Simulation summary

| Formula | Space group | Case | Method | Remark | Result |
|---|---|---|---|---|---|
| InP (indium phosphide) | - | chromium interstitial migration, zinc-blende, +1 charge state, unpaired electrons: 5 | r²SCAN | - | migration energy barrier for 3D percolation 0.78 eV |
| SiC (silicon carbide) | P6_3mc, #186 | vacancy-assisted diffusion of substitutional tin on silicon sites, 4H, neutral, unpaired electrons: 2 | HSE | - | migration barrier in the (0 0 1) plane 6.27 eV; peak energy of the highest guest-atom jump 5.07 eV |
| ScSb3Te6 | R-3m, #166 | V_Te migration, ion charge: -2, path: the easiest | HSE06 on a learned potential's paths | - | Em 1.63 eV |
| orthorhombic barium metaniobate | C222_1, #20 | V_Ba migration, ion charge: 2, path: the easiest | HSE06 on a learned potential's paths | - | Em 1.88 eV |
| η2-CuAl | - | V_Cu migration, path: the easiest | r2SCAN on a learned potential's paths | - | Em 1.47 eV |
| InGaZnO4 (IGZO) | - | nitrogen interstitial migration, ordered crystalline, -1 charge state | RPA+ on r2SCAN's orbitals | this method missed its lab check | migration energy Em parallel to [0 1 0] 1.04 eV |
| GaAs (gallium arsenide) | - | cobalt interstitial migration, zinc-blende, +1 charge state, unpaired electrons: 2 | r²SCAN | The search reached its limit of time before it had tried every likely hop, so a lower path is likelier than usual | migration energy barrier for 3D percolation 0.54 eV |
| Si (silicon) | - | vacancy-assisted diffusion of substitutional arsenic on silicon sites, diamond-cubic, -1 charge state, unpaired electrons: 2 | RPA+ on r2SCAN's orbitals | If the spin changes on the way, to 0 unpaired electrons, the barrier in r2SCAN could be as low as 1.15 eV; If the spin changes on the way, to 0 unpaired electrons, the barrier in HSE06 could be as low as 1.19 eV; The program warned of lost_moment; this method missed its lab check | migration energy barrier for 3D percolation 1.28 eV |
| ZrSiO4 (zirconium silicate) | I4_1/amd, #141 | chlorine interstitial migration, zircon-type, +1 charge state | HSE | - | E_mig along [0 0 1] 0.22 eV |
| BN (boron nitride) | F-43m, #216 | zinc interstitial migration, zinc-blende, neutral | r²SCAN | At the highest saddle the closed shell isn't the lowest electronic state | migration energy (Em) for three-dimensional transport 4.33 eV |
| CdTe (cadmium telluride) | - | argon interstitial migration, zinc-blende, neutral | HSE | this method missed its lab check | migration energy barrier for 3D percolation 0.86 eV |
| TiO2 (titanium dioxide) | - | aluminum interstitial migration, rutile, +3 charge state | RPA+ on r2SCAN's orbitals | this method missed its lab check | migration energy Em parallel to [0 0 1] 0.32 eV |
| GaN | - | Al migration by the interstitial mechanism, wurtzite, charge +1 | r²SCAN | this method missed its lab check | migration barrier in the (0 0 1) plane 1.52 eV |
| ZrO2 | - | Na migration by the interstitial mechanism, monoclinic, charge +1 | r²SCAN | this method missed its lab check | migration barrier in the (-1 0 2) plane 2.46 eV |
| BAs (boron arsenide) | - | manganese interstitial migration, zinc-blende, +1 charge state, unpaired electrons: 4 | r²SCAN | this method missed its lab check | migration energy barrier for 3D percolation 1.56 eV |
| YF3 (yttrium fluoride) | Pnma, #62 | carbon interstitial migration, orthorhombic, -2 charge state, unpaired electrons: 2 | r²SCAN | - | E_mig along [0 0 1] 0.87 eV; diffusion barrier in the (1 0 0) plane (upper limit) 0.97 eV; upper limit of the migration energy for three-dimensional diffusion 1.19 eV |
| GaP (gallium phosphide) | F-43m, #216 | vanadium interstitial migration, zinc-blende, +2 charge state, unpaired electrons: 3 | r²SCAN | - | migration energy (Em) for three-dimensional transport 1.58 eV |
| MoS2 (molybdenum disulfide) | - | palladium interstitial migration, bulk 2H, neutral | CCSD(T) embedded in RPA+ | The program warned of gap_may_close; The region's orbitals weren't clearly set apart from the rest in both structures, so the two regions may not be alike; The program warned of embedding_orbital_count_uncertain and gap_may_close; this method missed its lab check | migration barrier in the (0 0 1) plane 0.73 eV |
| AgCuS | Pnma | Ag migration by the vacancy mechanism, charge: 1, path: the easiest | HSE06 on a learned potential's paths | - | Em 0.11 eV |
| Si2N2O (disilicon dinitride oxide) | - | zinc interstitial migration, orthorhombic, neutral | RPA+ on HSE06's orbitals | this method missed its lab check | migration energy Em parallel to [0 0 1] 0.48 eV |
| LaY3O6 | Ia-3, #206 | lanthanum interstitial migration, ion charge: 3, path: the easiest | HSE06 on a learned potential's paths | - | Em 0.98 eV |
| ScNbO4 (scandium niobate) | C2/m, #12 | V_O migration, ion charge: -2, path: the easiest | r2SCAN on a learned potential's paths | - | Em 0.71 eV |
| Ga2O3 (gallium oxide) | - | zinc interstitial migration, β-phase, +2 charge state | RPA+ on r2SCAN's orbitals | this method missed its lab check | migration energy Em parallel to [0 1 0] 0.62 eV |
| HfO2 | - | He migration by the interstitial mechanism, monoclinic, charge 0 | CCSD(T) embedded in RPA+ | this method missed its lab check | migration barrier in the (1 0 0) plane 1.81 eV |
| rock-salt magnesium sulfide | Fm-3m, #225 | V_S migration, ion charge: -2, path: the easiest | r2SCAN on a learned potential's paths | - | Em 1.79 eV |
| SiGe | - | Br migration by the interstitial mechanism, ordered zinc-blende, charge +1 | RPA+ on HSE06's orbitals | At the highest saddle the closed shell isn't the lowest electronic state; not checked against measurements | migration energy barrier for 3D percolation 1.88 eV |
| YOF (yttrium oxyfluoride) | R-3m, #166 | carbon interstitial migration, rhombohedral, -2 charge state | HSE | At the highest saddle the closed shell isn't the lowest electronic state | migration barrier in the (0 0 1) plane 2.50 eV |
| AlAs (aluminum arsenide) | F-43m, #216 | tin interstitial migration, zinc-blende, neutral | r²SCAN | - | migration energy (Em) for three-dimensional transport 0.82 eV |
| Ru (ruthenium) | P6_3/mmc, #194 | V_Ru migration, path: the easiest | r2SCAN on a learned potential's paths | - | Em 1.79 eV |
| Y2O3 | - | Co migration by the interstitial mechanism, bixbyite, charge +1, unpaired electrons: 2 | RPA+ on HSE06's orbitals | this method missed its lab check | migration energy barrier for 3D percolation 1.11 eV |
| ZnSe (zinc selenide) | F-43m, #216 | vacancy-assisted diffusion of substitutional gallium on zinc sites, zinc-blende, -1 charge state | r²SCAN | - | migration energy (Em) for three-dimensional transport 1.67 eV; peak energy of the highest guest-atom jump 1.67 eV |
| ordered In0.5Ga0.5As | - | platinum interstitial migration, ordered zinc-blende, +1 charge state, unpaired electrons: 1 | RPA+ on HSE06's orbitals | The search reached its limit of time before it had tried every likely hop, so a lower path is likelier than usual; The program warned of gap_may_close and lost_moment | diffusion barrier (at least along [1 -1 0]) 0.70 eV |